{"compound": "zinc-blende Ge0.5Si0.5", "space_group": "#216", "system": "substitutional cadmium on the silicon site (Cd_Si), ordered cell, defect charge -2", "method": "DFT-r2SCAN", "isotropic on-site force constant of Cd [eV/Å²]": 9.0}